Simulation summary

Crystal & Theory & Ge-S bond length to the leaving ligand in the reactant [Å] & Total Mayer-Wiberg bond order to the leaving ligand & Inverse compliance constant of the breaking bond [N/m] & q$_{Bader}$(leaving ligand) in the reactant [e] & Electronic dissociation energy to frozen fragments [kJ mol⁻¹] \\
\hline
gas-phase reaction GeH3(SH) → GeH3 + SH & PBE0-D3(BJ) & 2.222 & 0.98 & 217 & -0.43 & 334 \\